Q: What does r²SCAN+rVV10 give for P21/c-phase HfO2 with 3.12% of cation sites Al, 3.12% of cation sites Y and 1.56% of O sites vacant to compensate charge (stress-free, one quasi-random Hf30AlYO63 cell)?
A: The CN_eff(Al) is 4.9, the mean bond length at Al sites is 1.907 angstrom, the CN_eff(Hf) is 6.6, the mean bond length at Hf sites is 2.123 angstrom, the CN_eff(Y) is 6.7 and the mean bond length at Y sites is 2.250 angstrom.

Task: estimate the r²SCAN+rVV10 result for In+La co-substituted AlN in the zinc blende structure (cation site fractions: In 4.17%, La 4.17%) (stress-free, one quasi-random Al44In2La2N48 cell).
Answer: CN_eff(Al) 4.0, mean bond length at Al sites 1.900 angstrom, CN_eff(La) 4.0, mean bond length at La sites 2.303 angstrom, CN_eff(In) 4.0 and mean bond length at In sites 2.117 angstrom